DFT results

Formula, Space group, System, Method, Calculated band gap [eV]
P2S3, "Pmn2_1, No. 31", "2D form, 3L", HSE12s, 3.4